Calculated properties

formula  symmetry  functional  computed band gap [eV]
cubic PbHfSrBaO6  F-43m, cubic  DFT-PBE  2.61
PtNi3Si4  Cmc21  DFT-PBE  0.00